DFT results

Within r²SCAN, AlB2-type vanadium diboride [P6/mmm] is found to have a density of states within about 0.2 eV of the Fermi energy of 0.383 states/eV per atom and an average Fermi velocity of 5.097 10⁵ m/s.

Within HISS, F6 Mg1 V2 [C2/m] (remark: not the ground state) is found to have a net magnetization of 0.67 μ_B/atom.

Br1 Cl5 Cs2 Si1 [I4mm] was studied in rMGGAC, where its calculated electronic band gap equals 3.89 eV.

Within PBEsol, LaTiPt2Zn [I-4m2] (+2.25% biaxial strain in the (100) plane, other dimensions held) is found to have a density of states within about 0.2 eV of the Fermi energy of 1.096 states/eV per atom, a strain-induced change in total energy of 15.70 meV per atom and a mean in-plane stress (negative in compression) of 5.506 GPa.

Ir1 Ti3 [Cmcm] was studied in r²SCAN, where its ρ(300 K) equals 34.3 μΩ cm.

Within r2SCAN+D3(BJ), gold difluoride (AuF<sub>2</sub>) [Cmce] is found to have a volume per atom of 15.2 Å³/atom.

As2 In5 P3 [R3m] was studied in r2SCAN+D3(BJ)-ATM, where its CBM effective mass equals 0.04 m₀.

Cu2 In2 S3 Te1 [C2] (shear strain of +1.2% between the [100] and [010] directions) was studied in HSE06, where its calculated electronic band gap equals 1.16 eV.

Cu2 Hf1 Sc2 [P-3m1] was studied in r²SCAN, where its formation energy from the elements equals -0.03 eV atom⁻¹.

MgP4 [P21/c] was studied in HSE06, where its calculated minimum vertical band gap equals 1.356 eV.

scheelite strontium tungstate [I4<sub>1</sub>/a] was studied in DD-r2SCANH+SOC, where its calculated electronic band gap equals 7.55 eV.

In5P2As2Sb [Cm] (+1.6% uniaxial strain along [100]) was studied in PBEsol, where its calculated electronic band gap equals 0.00 eV.

Within evGW@r2SCAN, Cs1 H1 Sn1 [Ama2] (shear strain of +2.25% between the [010] and [100] directions) is found to have a calculated minimum vertical band gap of 1.810 eV.

MgCd2SeTe2 [Imm2] was studied in PBEsol, where its Γ-point frequency of the computational cell's topmost phonon branch equals 263.0 cm-1.

Ga2 N1 P1 [P4/mmm] (+1.2% biaxial strain parallel to (001)) was studied in r²SCAN, where its density of states within about 0.2 eV of the Fermi energy equals 0.425 states/eV per atom, its average Fermi velocity equals 5.108 10⁵ m/s, its strain-induced change in total energy equals 3.304 meV per atom and its mean in-plane stress (negative in compression) equals 3.152 GPa.

Within AM05, sodium hydrogen sulfide (NaHS) [P2<sub>1</sub>/m] (remark: without LO-TO splitting) is found to have a highest Γ-point phonon frequency of 2481 cm-1.